DD-PBE0 on r²SCAN geometries predicts that an extra Ru atom in amorphous HfSiO4 (charge 0, mean over cells' lowest sites) (remark: not checked against measurements; a learned potential made the glass) has a solution energy (against a free Ru atom) of -1.77 eV. rev-vdW-DF2 on r²SCAN+rVV10 geometries predicts that one CO molecule in a-SiO<sub>2</sub> (normal density, bond-switching model) (most stable location in one simulation box, center-to-nearest-atom distance in undisturbed glass: 2.78 Å, shortest contact: C···O 2.89 Å) (remark: not checked against measurements; the glass is a bond-switching model) has a solution energy (from the free gas, negative if bound) of -0.23 eV. r²SCAN on r²SCAN+rVV10 geometries predicts that one Ne atom in amorphous sp²-BN (most stable location in one simulation box, center-to-nearest-atom distance in undisturbed glass: 3.01 Å, shortest contact: Ne···B 3.07 Å) (remark: not checked against measurements; the glass is a bond-switching model; bonds of the glass change; counted from a lower form of the glass) has a solution energy (from the free gas, negative if bound) of -0.07 eV. DFT (r2SCAN) gives interstitial Co in a-SiN:H with 20 at.% H (charge state +1, E<sub>F</sub> at midgap, averaged over the lowest-energy site of each cell) (remark: not checked against measurements; the glass is a bond-switching model; the glass settled further in some cells) a solution energy (against bulk Co) of 1.80 eV and a solution energy (against a free Co atom) of -2.82 eV. optB86b-vdW on r²SCAN geometries predicts that Pt on Al's site in TiAl3 [I4/mmm] (the lowest of the inequivalent sites, rich limits set by the pure elements or spontaneous vacancies, ignoring other compounds) (remark: not checked against measurements) has a solution energy (Ti-rich, Pt from bulk Pt) of -1.32 eV and a solution energy (Al-rich, Pt from bulk Pt) of -0.79 eV. DFT (r2SCAN) predicts that Au incorporated on the Al sublattice in AlNi [Pm-3m, #221] (remark: not checked against measurements) has a solution energy (against bulk Au and bulk Al) of 1.51 eV. DD-PBE0 on r²SCAN geometries predicts that an Mn atom dissolved interstitially in amorphous SiO<sub>2</sub> (charge state +1, E<sub>F</sub> at midgap, averaged over the lowest-energy site of each cell) (remark: not checked against measurements; a learned potential made the glass) has a solution energy (against a free Mn atom) of -1.53 eV. r²SCAN+rVV10 on r²SCAN geometries gives an Al atom dissolved interstitially in amorphous In<sub>2</sub>O<sub>3</sub> (charge state +3, E<sub>F</sub> at midgap, averaged over the lowest-energy site of each cell) (remark: not checked against measurements; a learned potential made the glass) a solution energy (against bulk Al) of -7.56 eV and a solution energy (against a free Al atom) of -11.29 eV.